{"formula": "[Ba(C₃H₂O₄)(H₂O)₆](aq)", "case": "distorted dodecahedral, singlet, ligand bound by 2 carboxyl O; ligand, in any protonation state: malonate", "xc": "ωB97M-V/SMD//B3LYP-D4 with no outer waters", "q_IAO(Ba) [e]": 1.83, "intrinsic atomic orbital charge on the malonate ligand [e]": -1.80, "mean IAO charge of the aqua ligands [e]": -0.01, "IAO charge on the most positive H [e]": 0.424}
{"formula": "[Ba(H₂O)₉]²⁺ dissolved in water", "case": "capped square antiprismatic, singlet", "xc": "ωB97M-V/SMD//B3LYP-D4 with no outer waters", "q_IAO(Ba) [e]": 1.83, "mean IAO charge of the aqua ligands [e]": 0.02, "IAO charge on the most positive H [e]": 0.423}
{"formula": "[Ba(C₂H₆O₇P₂)(H₂O)₆](aq)", "case": "distorted capped square antiprismatic, singlet, ligand bound by 1 alcohol OH and 2 phosphoryl O, protonated at coordinated alcohol O and phosphoryl O ×2; ligand, in any protonation state: 1-hydroxyethane-1,1-diphosphonate", "xc": "ωB97M-V/SMD//B3LYP-D4 with no outer waters", "q_IAO(Ba) [e]": 1.82, "intrinsic atomic orbital charge on the 1-hydroxyethane-1,1-diphosphonate ligand [e]": -1.81, "mean IAO charge of the aqua ligands [e]": 0.00, "IAO charge on the most positive H [e]": 0.429}